Simulation summary

formula & symmetry & case & theory & remark & result \\
\hline
CdSbO$_{2}$F & #11 & - & PBEsol+D3(BJ) & doubtful: it includes the strain energy of another functional's geometry & E$_{f}$ -1.56 eV/atom \\
AgLa$_{3}$N & #63 & neutral missing La atom (14-fold site), 30-atom cell, chemical potentials of the pure elements & vdW-DF2 & doubtful: it includes the strain energy of another functional's geometry & defect formation energy 0.90 eV \\
CrCoP$_{2}$(001) slab & #11 & slab thickness = 11.6 Å & HSE06 hybrid DFT & doubtful: it includes the strain energy of another functional's geometry & γ$_{surf}$ 2.21 J/m² \\
In₄SSeTe₄ & Cm, no. 8 & - & r²SCAN+D3(BJ) & - & average bond length from In to its 4 closest atoms 2.795 Å \\
SnIn$_{5}$Au$_{3}$ & - & (010) slab, thickness ≈ 14 Å, indexed as {110} in the underlying cubic cell, Sb substituted for the outermost In & HSE06 hybrid DFT & - & theoretical energy gap 0.00 eV \\
Zr$_{2}$O & - & (010) slab, around 8 angstroms thick, outermost zirconium swapped out for hafnium & DFT (PBEsol) & - & work function 3.97 eV \\
GaIn$_{3}$Pd$_{18}$Ta$_{2}$ & #139 & - & MACE-MPA-0 (machine-learned potential) & - & G$_{H}$ 66.81 GPa; polycrystalline Young's modulus (Hill) 176.1 GPa; C$_{11}$ 265.1 GPa; C$_{12}$ 93.34 GPa; C$_{13}$ 128.6 GPa; C$_{33}$ 220.3 GPa \\
Ni$_{4}$RhNb & #216 & neutral missing Ni atom, 24-atom cell, chemical potentials of the pure elements & mBEEF & doubtful: it includes the strain energy of another functional's geometry & defect formation energy 1.61 eV \\
ordered Cd$_{0.8}$Hg$_{0.2}$Te(100) slab & #119 & slab thickness = 4.6 Å & rev-vdW-DF2 & - & VBM depth below vacuum 5.35 eV \\
Pt$_{2}$Si$_{3}$ & #194 & Co-for-Si substitution (4-fold site), site fraction 1/18 & DFT (PBEsol) & - & substitutional energy 1.10 eV \\
Pt$_{2}$PbSrF$_{12}$ & #166 & - & HSE06 hybrid DFT & - & theoretical energy gap 4.30 eV \\
Zn$_{4}$Rh$_{3}$Mn & #123 & neutral Mn antisite on the Zn site (next to 8 Rh and 6 Zn), simulation box of 32 atoms & DFT (PBEsol) & - & near-Fermi-level density of states (DOS, window half-width ≈ 0.4 eV) 0.575 states/eV per atom; near-E$_{F}$ spin polarization -7.19 %; total magnetic moment per cell 16.47 Bohr magnetons; maximum spin magnetic moment on a single atom 3.185 Bohr magnetons \\
NiCu$_{3}$Sr$_{2}$As$_{4}$ & #115 & neutral missing As atom (site 2 of 3), simulation box of 30 atoms & HSE06 hybrid DFT & - & near-Fermi-level density of states (DOS, window half-width ≈ 0.4 eV) 0.355 states/eV per atom \\
Hf2Ti3Si4 & P21/c & Zr substituting for Hf, 1 in 8 & r²SCAN+SOC & - & near-Fermi-level density of states (DOS, window half-width ≈ 0.4 eV) 0.559 states/eV per atom \\
InZnPtBa(11$\bar{2}$0) slab & #160 & slab thickness = 9.0 Å & r²SCAN+SOC & doubtful & near-Fermi-level density of states (DOS, window half-width ≈ 0.2 eV) 0.596 states/eV per atom \\
GaRu$_{3}$Ti$_{2}$(10$\bar{1}$0) slab & #164 & slab thickness = 7.4 Å & DFT (PBEsol) & - & near-Fermi-level density of states (DOS, window half-width ≈ 0.2 eV) 0.610 states/eV per atom \\